DFT results

silver difluoride (AgF2) in I4/mcm | r²SCAN+rVV10 | ΔHf: -1.3 eV atom⁻¹; vs experimental value: AgF2 (Pbca): formation enthalpy -354 kJ/mol (298.15 K)